DFT results

DySi3O (space group P2_1/m, #11)
functional: r2SCAN+rVV10
formation enthalpy: -1.35 eV per atom

BeCaSi(0001) surface (space group P6_3/mmc, #194)
functional: r2SCAN
vacuum work function: 1.66 eV

Mg3Ga9O16 (space group P-4m2)
functional: r2SCAN
energy width ΔE of the transparent range above the lowest plasmon resonance: 0.00 eV
bandwidth of hyperbolic dispersion: 0.51 eV
CIELAB chroma: 13
color coordinate L*: 20
a* value: 0.00
b* component in CIE L*a*b* color space: -13

ZrHfSb(001) surface (space group Pnma, #62)
functional: r2SCAN
specific surface energy: 1.49 J m-2

Y3N2S (space group P-3m1, #164), wavelength: 555, thickness: 200
functional: PBEsol, from the optical spectrum
ωp,intra: 3.96 eV

GaFe3GeTe3 (space group R3m, #160)
functional: r2SCAN
remark: the magnetic order is undecided
maximum atomic magnetic moment μ_max: 2.80 Bohr magnetons
magnetization: 0.44 T
abs((N_↑ − N_↓)/(N_↑ + N_↓)) at EF: 32 %
energy of the lowest non-ferromagnetic order relative to the ferromagnetic state: 0.0 meV per magnetic atom

Ga2FeN3 (space group Cmc2_1, #36)
functional: r2SCAN with the gap of HSE06, with independent particles
film extinction coefficient at 193 nm: 1.15
film n at 193 nm: 2.12

Mg13GeO12 (space group P6_3/mmc, #194)
functional: r2SCAN
magnetic moment: 0.00 μB/atom

CaY4ReIr2AlH24 (space group R3m)
functional: r2SCAN
bulk modulus B: 67 GPa

LiMg4HgSi (space group P4/mmm)
functional: r2SCAN
formation enthalpy: -0.22 eV per atom

Y3SrTe4 (space group R3m, #160)
functional: r2SCAN+rVV10
V/N: 30.8 Å³/atom

ZnB12C2 (space group Imma, #74)
functional: HSE06
calculated Eg^dir: 1.80 eV

NiCoMn2 (space group Fm-3m, #225)
functional: r2SCAN
bulk modulus B: 183 GPa

Re2NbTa2(107) surface (space group I4/mmm, #139)
functional: r2SCAN
specific surface energy: 3.28 J m-2

D024 Pt3Zr
functional: r2SCAN+rVV10
bulk modulus B: 251 GPa

Zr2SrBaSeS5 (space group P2_1/m, #11)
functional: r2SCANh
static εr: 22.5

tellurium trioxide (TeO3) (space group R-3c, #167), temperature: 300, grain: 20, mass of: Te, mass: 72.6
functional: Boltzmann equation in r2SCAN, with Te's mass set to 72.6
κl,avg (300 K, BTE, r2SCAN, mass of one element modified): 58.39 W/m·K
maximum directional κL at 300 K from the r2SCAN phonon Boltzmann transport equation with one element's mass modified: 76.83 W/m·K
minimum over directions of the lattice thermal conductivity κl at 300 K from r2SCAN Boltzmann transport with mass substitution on one element: 49.17 W/m·K
ratio of maximum to minimum directional lattice thermal conductivity at 300 K from the Boltzmann transport equation with r2SCAN and an altered atomic mass for one element: 1.56
mean phonon thermal conductivity of the isotopically pure crystal at 300 K from the Boltzmann transport equation in r2SCAN, with the mass of one element altered: 59.68 W/m·K
r²SCAN BTE mode-averaged phonon linewidth normalized by frequency at 300 K with mass substitution on one element: 0.65 %

BSF (space group P6_3mc, #186)
functional: HSE06+D3
formation enthalpy: -1.57 eV per atom

Sn2Au2MgLu(100) surface (space group P-4m2, #115)
functional: r2SCAN
vacuum work function: 4.12 eV

Lu2Sc2SiBiTe2 (space group Cmmm, #65)
functional: r2SCAN
V/N: 25.8 Å³/atom

orthorhombic scandium molybdate
functional: r2SCAN
bulk modulus B: 33 GPa

CuBaBSe3 (space group P2_1, #4)
functional: HSE06
calculated energy band gap: 2.97 eV

Mn10Co3N13(20-3) surface (space group C2/m, #12)
functional: r2SCAN
specific surface energy: 1.30 J m-2

O3-VNaO2
functional: r2SCAN
bulk modulus B: 128 GPa

NiB4O7 (space group Ama2)
functional: r2SCAN+U
phonon mean free path at 50% cumulative lattice thermal conductivity at 300 K (BTE, r2SCAN+U): 112.9 nm
Γ_4ph/Γ_total of heat-carrying phonons at 300 K (r2SCAN+U, BTE): 4.0 %

yttrium metaborate (YB3O6) (space group Pbcn, #60)
functional: HSE06
V/N: 9.8 Å³/atom

Sc3As2S(103) surface (space group Immm, #71)
functional: r2SCAN+rVV10
specific surface energy: 0.86 J m-2

BeCd4Se5 (space group I-4, #82)
functional: AMSET without the carriers' screening of phonons (r2SCAN's bands fitted to HSE06's, with spin-orbit coupling)
relative contribution of polar optical phonons to hole scattering in the pure crystal at 600 K: 96 %
p-type power factor anisotropy at 600 K (AMSET, best-axis peak over worst-axis value at the same doping): 1.0
AMSET best-axis power factor S²σ at optimal hole doping at 600 K: 8.8 μW/(cm K²)
hole conductivity σp from AMSET (10¹⁹ holes/cm³, 600 K): 15 S/cm
hole drift mobility μ computed using AMSET at a carrier density of 10¹⁹ cm⁻³ and 600 K: 10 cm² V⁻¹ s⁻¹

Sr3SiO (space group Pnma, #62)
functional: r2SCAN
formation enthalpy: -1.49 eV per atom

monoclinic WCaSr2O6(011) surface
functional: r2SCAN
remark: perhaps lowered by a distortion
specific surface energy: 1.24 J m-2

NbSn2Pb4AsO13 (space group C2, #5)
functional: r2SCANh
calculated Eg^dir: 2.59 eV
ρ: 8.39 g/cc
energy above the convex hull of competing phases: 36 meV atom⁻¹

ZnAg2SiTe4 (space group I-42m, #121), gap: HSE06, wavelength: 270, period: 100, width: 30, height: 150
functional: Meep, on r2SCAN with the gap of HSE06
wire-grid polarizer extinction ratio at 270 nm: 48.9 dB
wire-grid transmission for the passed polarisation at 270 nm: 45 %